## Hf2FeCo (space group P4/mmm)
DFT-r2SCAN results
colour CIELAB (L*): 75
colour CIELAB (a*): -2
colour CIELAB (b*): 2
colour CIELAB (C*): 2

## Sc2B3C2 (space group Cmmm)
DFT-r2SCAN results
colour CIELAB (L*): 66
colour CIELAB (a*): 2
colour CIELAB (b*): 4
colour CIELAB (C*): 5

## Sc5Ni2Ru (space group I4/mcm)
DFT-r2SCAN results
colour CIELAB (L*): 77
colour CIELAB (a*): 2
colour CIELAB (b*): -1
colour CIELAB (C*): 3

## Hf2NbAg (space group P4/mmm)
DFT-r2SCAN results
colour CIELAB (L*): 76
colour CIELAB (a*): 2
colour CIELAB (b*): 3
colour CIELAB (C*): 4

## Zr5C3N2 (space group R-3m)
DFT-r2SCAN results
colour CIELAB (L*): 55
colour CIELAB (a*): 5
colour CIELAB (b*): -10
colour CIELAB (C*): 11

## PtAl (space group C2/m)
DFT-r2SCAN results
colour CIELAB (L*): 76
colour CIELAB (a*): -3
colour CIELAB (b*): 2
colour CIELAB (C*): 3

## LaY2Ge4 (space group Immm)
DFT-r2SCAN results
colour CIELAB (L*): 71
colour CIELAB (a*): 6
colour CIELAB (b*): -6
colour CIELAB (C*): 8

## SrAu2In2 (space group P4/nmm)
DFT-r2SCAN results
colour CIELAB (L*): 88
colour CIELAB (a*): -2
colour CIELAB (b*): 6
colour CIELAB (C*): 6